Calculations on bulk diffusion of H in Rh with r2SCAN meta-GGA (remark: this method missed its lab check) yield an energy of the substitutional H above the most stable state of H there of 1.33 eV and an energy of the interstitial H above the most stable state of H there of 0.00 eV.